Within DFT (PBEsol), SiC (silicon carbide) in Cm is found to have a density of states within about 0.2 eV of the Fermi energy of 0.171 states/eV per atom.
Within DFT (PBEsol), Ni2GaBi in Pmn21 (ε_[001] = -1.5%, uniaxial) is found to have a density of states within about 0.2 eV of the Fermi energy of 0.610 states/eV per atom.
Within PBEsol+SOC, CoNiSnSi in P4mm (-0.5% (001) biaxial strain) (remark: doubtful) is found to have a density of states within about 0.2 eV of the Fermi energy of 0.531 states/eV per atom.
B2 W0.5Mo0.5 (initial space group P4/mmm) was studied in AM05, where its density of states within about 0.2 eV of the Fermi energy equals 0.526 states/eV per atom, its shear modulus (VRH average) equals 147.4 GPa, its aggregate Young's modulus Y (VRH) equals 381.1 GPa, its second-order elastic constant C11 equals 534.6 GPa, its second-order elastic constant C12 equals 193.0 GPa and its second-order elastic constant C44 equals 133.5 GPa.
Within DFT (r2SCAN), NbSbCl in R3m is found to have a density of states within about 0.2 eV of the Fermi energy of 0.473 states/eV per atom and an average electron speed at the Fermi level of 4.669 10⁵ m/s.
Within DFT (PBEsol), Ca2AgSn in Amm2 (ε_[001] = -0.8%, uniaxial) is found to have a density of states within about 0.2 eV of the Fermi energy of 0.505 states/eV per atom and a uniaxial stress (+ tensile, − compressive) of -0.460 GPa.
Within DFT (LDA), ordered Zr0.5Ti0.5N in Pmmn is found to have a density of states within about 0.2 eV of the Fermi energy of 0.363 states/eV per atom.
Within DFT (PBE), hexagonal close-packed magnesium (pressurized to 1.5 GPa) (remark: doubtful) is found to have a density of states within about 0.2 eV of the Fermi energy of 0.360 states/eV per atom.
AuIn in Cmmm (pressurized to 6 GPa) was studied in DFT (PBEsol), where its density of states within about 0.2 eV of the Fermi energy equals 0.252 states/eV per atom.
RuPBr in P-6m2 (pressurized to 1 GPa) was studied in DFT (LDA), where its density of states within about 0.2 eV of the Fermi energy equals 1.042 states/eV per atom, its spin polarization near the Fermi level equals -16.49 % and its maximum local spin moment equals 1.369 Bohr magnetons.
SrAuSi3 in I4mm was studied in LDA+SOC, where its density of states within about 0.2 eV of the Fermi energy equals 0.252 states/eV per atom.
VPt2Se6 in C2/m (-3% (001) biaxial strain) was studied in PBE+rVV10L, where its density of states within about 0.2 eV of the Fermi energy equals 0.467 states/eV per atom, its spin polarization near the Fermi level equals 66.87 % and its maximum local spin moment equals 1.374 Bohr magnetons.
Within DFT (PBEsol), In2CO in P-6m2 is found to have a density of states within about 0.2 eV of the Fermi energy of 0.128 states/eV per atom.
Within r²SCAN+SOC, AuAgSn3 in C2 (ε_[100] = +4.5%, uniaxial) is found to have a density of states within about 0.2 eV of the Fermi energy of 0.383 states/eV per atom.
half-Heusler ErNiBi was studied in DFT (r2SCAN), where its density of states within about 0.2 eV of the Fermi energy equals 0.553 states/eV per atom, its average electron speed at the Fermi level equals 1.154 10⁵ m/s, its spin polarization near the Fermi level equals -81.58 % and its maximum local spin moment equals 2.846 Bohr magnetons.
Within DFT (r2SCAN), Ti2Pb3C3Sn2 in R3m is found to have a density of states within about 0.2 eV of the Fermi energy of 0.443 states/eV per atom, a spin polarization near the Fermi level of 45.15 % and a maximum local spin moment of 1.494 Bohr magnetons.
Cu3Fe in Fm-3m (cell parameters taken from Ni3Fe) was studied in DFT (r2SCAN), where its density of states within about 0.2 eV of the Fermi energy equals 0.471 states/eV per atom, its average electron speed at the Fermi level equals 5.352 10⁵ m/s, its spin polarization near the Fermi level equals -43.20 % and its maximum local spin moment equals 2.986 Bohr magnetons.
Within DFT (LDA), CuCdS2 in P-4m2 is found to have a density of states within about 0.2 eV of the Fermi energy of 0.682 states/eV per atom, an average electron speed at the Fermi level of 3.419 10⁵ m/s, a shear modulus (VRH average) of 12.57 GPa, an aggregate Young's modulus Y (VRH) of 36.02 GPa, a second-order elastic constant C11 of 118.5 GPa and a second-order elastic constant C12 of 65.67 GPa.
ordered TiVSi1.5Ge0.5 in Pm was studied in DFT (PBEsol), where its density of states within about 0.2 eV of the Fermi energy equals 0.698 states/eV per atom.
Within DFT (r2SCAN), La3PbN in Pm-3m (at 1 GPa) is found to have a density of states within about 0.2 eV of the Fermi energy of 0.654 states/eV per atom.
Within rSCAN, Ti (titanium) in Im-3m is found to have a density of states within about 0.2 eV of the Fermi energy of 2.219 states/eV per atom and an average electron speed at the Fermi level of 2.949 10⁵ m/s.
Within DFT (LDA), MoAg in P-6m2 is found to have a density of states within about 0.2 eV of the Fermi energy of 0.733 states/eV per atom and an average electron speed at the Fermi level of 5.942 10⁵ m/s.
Al2CuSn in P4mm was studied in DFT (LDA), where its density of states within about 0.2 eV of the Fermi energy equals 0.329 states/eV per atom.
Within DFT (LDA), Sr2TiCoO6 in P4/mmm (ε_[001] = +3%, uniaxial) is found to have a density of states within about 0.2 eV of the Fermi energy of 0.494 states/eV per atom and a spin polarization near the Fermi level of -88.94 %.